Computed values

HSE12s run on AlTi2N (#160), Nb at the Ti position (NbTi) (site 2 of 2), on 1 of 14 sublattice sites finished: density of electronic states g(E) within roughly 0.4 eV on either side of the Fermi level = 0.325 states/eV per atom